Simulation summary

| compound | system | theory | remark | result |
|---|---|---|---|---|
| the reaction SiHCl* → SiCl* + H* on Ir(111) | - | optB88-vdW//rev-vdW-DF2 | not checked against measurements | reaction energy (each species adsorbed separately) -0.69 eV |
| the reaction RuCl2(CO)2* → RuCl2(CO)* + CO* on Al-terminated RuAl(100) | - | rev-vdW-DF2 | this method puts whole depositions too far uphill | reaction energy (each species adsorbed separately) 0.82 eV |
| bare (0001) face of ruthenium | reaction Ru(chd)(CO)3 → Ru(chd)(CO)2* + CO* (Ru(chd)(CO)3 = tricarbonyl(1,3-cyclohexadiene)ruthenium) at a full inhibitor layer of aniline (bound by aniline → C6H6N* + ½ H2; 1.9 per nm²), 1.57 nm² supercell | optB88-vdW//r2SCAN+rVV10 | not checked against measurements | reaction energy (from the separated reactants to the adsorbed products) -3.73 eV |
| amorphous Ta2O5 with 4.7 OH per nm² | reaction [C4H9O3P]H* + Ru(EtCp)2 → [C4H9O3P]Ru(EtCp)* + EtCpH (Ru(EtCp)2 = bis(ethylcyclopentadienyl)ruthenium) at a full inhibitor layer of butylphosphonic acid (bound by BuPO3H2 + OH* → PC4H10O3* + H2O; 4.7 per nm²), less one molecule per cell,, 1.27 nm² cell | HSE06-D3(BJ)//r2SCAN+rVV10 | not checked against measurements; one patch of a glass that a learned potential made; the reference layer relaxed to a lower form; the separated products may be too high; the slab has a lower form | reaction energy (from the separated reactants to the separated products) 1.86 eV |
| a-SiO2 slab with 4.1 surface OH per nm² | reaction O-[C3H9Si]* + Hf(NEtMe)4 → O-Hf(NEtMe)3* + [C3H9Si]NEtMe (Hf(NEtMe)4 = tetrakis(ethylmethylamido)hafnium) at a full inhibitor layer of (dimethylamino)trimethylsilane (bound by SiMe3(NMe2) + H* → SiC3H9* + C2H7N; 2.8 per nm²), 1.45 nm² supercell | HSE06-D3(BJ)//r2SCAN+rVV10 | not checked against measurements; one patch of a glass that a learned potential made; the slab has a lower form | reaction energy (from the separated reactants to the adsorbed products) -0.23 eV; reaction energy (from the separated reactants to the separated products) -0.26 eV |
| *HN(CH3)2 → *N(CH3)2 + *H over Mo(111) | - | optB88-vdW//rev-vdW-DF2 | not checked against measurements | reaction energy (each species adsorbed separately) -0.59 eV |
| hydroxylated monoclinic ZrO2(-111), with 4.5 bridging OH per nm² | reaction [C4H8O]H* + HfCl4 → [C4H8O]HfCl3* + HCl at a full inhibitor layer of butanal (bound by butanal + H* → C4H9O*; 3.0 per nm²), less one molecule per cell,, 1.33 nm² cell | rev-vdW-DF2//r2SCAN+rVV10 | not checked against measurements | reaction energy (from the separated reactants to the separated products) -0.38 eV |
| CN* dissociation to C* and N* on Mo3Si(110) terminated by Si | - | optB88-vdW//rev-vdW-DF2 | not checked against measurements | reaction energy (each species adsorbed separately) 0.36 eV |
| the reaction C2H2* → 2 CH* on Rh(111) precovered with 6.0 CO per nm² | 1.01 nm² cell | r2SCAN+rVV10//rev-vdW-DF2 | not checked against measurements; the slab's lower magnetic state isn't used | reaction energy (each species adsorbed separately) -0.42 eV |
| the reaction Co(EtCp)* → Co* + (EtCp)* on Si-terminated CoSi2(111) | - | RPBE//rev-vdW-DF2 | this method puts whole depositions too far uphill | reaction energy (each species adsorbed separately) 1.13 eV |
| reaction cyclo[CH2CHCHCHCHCH]* → C6H6* + H* on Al-terminated Al3Ti(110) | - | r2SCAN+rVV10//rev-vdW-DF2 | not checked against measurements | reaction energy (each species adsorbed separately) -0.34 eV |
| Ru(PF3)3* → Ru(PF3)2* + PF3* on Ru/Si-terminated RuSi(110) with the CsCl structure | - | rev-vdW-DF2 | this method puts whole depositions too far uphill | reaction energy (each species adsorbed separately) 0.07 eV |